Simulation summary

Al2Se3 (Pna21) (+1.6% uniaxial strain along [100]) was studied in TPSSh, where its computed direct band gap equals 1.796 eV. As measured, unstrained Al2Se3 (defect wurtzite, P63mc) has a band gap of 3.1 eV (300 K).
TaRh2Co (Ama2) was studied in HSE06 hybrid DFT, where its computed bandgap equals 0.00 eV.
Hf₂InN (R3̄m) (+2% uniaxial strain along [11-20]) was studied in WC, where its computed bandgap equals 0.00 eV.
ordered Hg₀.₃₇₅Zn₀.₆₂₅S₀.₇₅Te₀.₂₅ (P3m1) (-0.5% uniaxial strain along [0001]) was studied in HSE06 hybrid DFT, where its computed bandgap equals 0.65 eV.
Within MACE-MPA-0 (machine-learned potential), HfVO₄ (I4₁md) is found to have a C44 of 86.82 GPa, a Poisson's ratio (Voigt–Reuss–Hill average) of 0.306, an isotropic aggregate VP of 6.721 km/s, a vt (polycrystal) of 3.555 km/s and an elastic Debye temperature θD of 522.6 K.
Sn₂C₇Si (Cm) was studied in PET-OMAD-S (machine-learned potential), where its K0 equals 195 GPa.
Within DSH, CaPb₂Hf₃O₉ (Cmmm) is found to have a computed direct band gap of 5.016 eV.
Within PBEsol+DMFT, LiNbO3-type MgTiO₃ (R3c) (-2% biaxial strain in the (0001) plane) is found to have a largest lasting magnetic moment of any d shell in the paramagnetic regime of 0.000 μ_B and a max. instantaneous d moment of 1.176 μ_B.
SrSn₃Ti₄O₁₂ (Amm2) (at 16 GPa) was studied in DFT (PBEsol), where its CBM effective mass equals 0.78 mₑ.
BiFe2AlO6 (P4/mmm) was studied in r2SCAN meta-GGA, where its average DOS within approximately ±0.2 eV of the Fermi level equals 0.298 states/eV per atom, its spin polarization near the Fermi level equals -19.75 % and its maximum local spin moment equals 3.396 μ_B.
Within DFT (PBEsol), MoCu (Pm3̄m) is found to have a computed bandgap of 0.00 eV.
Within vdW-DF-cx, L12 PtNi₃ (Pm3̄m) (spins alternating (111) planes) is found to have a net spin moment of 0.00 μB per atom. When PtNi3 (Cu3Au type, Pm-3m) is measured, the saturation moment per atom is 0.415 μB (0 K, ordered state).
Ca4AuO5 (I4/m) was studied in r2SCAN meta-GGA, where its mass density equals 5.301 g cm⁻³, its mean nearest-neighbour distance equals 2.359 Å, its cell parameter a equals 7.601 Å, its lattice parameter c equals 4.742 Å and its mean bond length between the Au site and its 6 nearest neighbours equals 2.449 Å.
FeNi4PdSb (P4/mmm) (on the lattice of FePt4PdSb) was studied in DFT (PBEsol), where its average DOS within approximately ±0.4 eV of the Fermi level equals 0.869 states/eV per atom and its maximum local spin moment equals 3.176 μ_B.
Within DFT-LDA, ordered NiMoSi₁.₅Ge₀.₅ (P4mm) is found to have a formation energy from the elements of -0.22 eV per atom.
PbCa2CuSi2O8 (P-3m1) (on the lattice of BaCa2CuSi2O8) was studied in BLYP (remark: doubtful: the run may have ended in a false, metastable or unconverged electronic or spin state), where its net spin moment equals 0.00 μB per atom.
Within rVV10, C₁₄H₄S₁₂ (P1̄) (-3% biaxial strain in the (001) plane) (remark: doubtful: the result may have an error that comes from the set-up or the analysis) is found to have a CBM effective mass of 2.72 mₑ.
Within SCAN, Na₃Ba₂SrAsSb₂ (Amm2) is found to have a computed direct band gap of 1.212 eV.
Ag7Ge (Fm-3m) (+1% biaxial strain in the (001) plane, other dimensions held) was studied in DFT-LDA, where its average DOS within approximately ±0.2 eV of the Fermi level equals 0.288 states/eV per atom.
C₂N₂S₃ (Pnma) (at 8 GPa) was studied in HSE12s, where its computed direct band gap equals 3.417 eV and its mh* (harmonic average over directions) equals 1.571 mₑ.
PbS (Amm2) was studied in GW (G₀W₀@r2SCAN), where its computed bandgap equals 0.57 eV. As measured, PbS (phase not stated) has a band gap of 0.41 eV (bulk crystal).
Within SCAN, TiPtS4 (P-3m1) is found to have a computed bandgap of 0.31 eV.
Mn2InTaO6 (R3) was studied in r2SCAN meta-GGA (remark: doubtful: differences from other cells or methods may come from unequal k-meshes, smearings or other settings), where its maximum local spin moment equals 4.310 μ_B.
CrGaF₆ (R3̄) was studied in LDA+U, where its computed bandgap equals 2.70 eV.
Within r2SCAN meta-GGA, Fe₅Ge₂ (C2/m) (spins ferromagnetic) is found to have a formation energy from the elements of -0.03 eV per atom.
Within r2SCAN meta-GGA, W₂Nb₂CN (P3m1) is found to have a mean atomic volume of 13.1 Å^3/atom.
Cs₂PdSe₂ (Immm) was studied in DFT (PBEsol) (remark: doubtful), where its CBM effective mass equals 0.94 mₑ.
C28H26Pb2 (P-1) was studied in SevenNet-0+D3(BJ) (machine-learned potential), where its K0 equals 10 GPa.
Within mBJ, RaSb2O6 (P-31m) is found to have a computed direct band gap of 4.876 eV.
Within HSEsol, RaAgSF (P4/nmm) is found to have a CBM effective mass of 0.29 mₑ.
Within r2SCAN meta-GGA, Ni₅Al₆ (Immm) (+2% biaxial strain in the (001) plane) is found to have a cell parameter a of 4.079 Å, a b-axis length of 5.875 Å, a lattice parameter c of 11.77 Å, a mass density of 5.359 g cm⁻³, a mean nearest-neighbour distance of 2.454 Å and a shortest Ni–X distance (X in the first shell) of 2.434 Å.
Within PBE0, SeO₂ (Pmc2₁) (+1.5% biaxial strain in the (100) plane) is found to have a computed bandgap of 5.94 eV.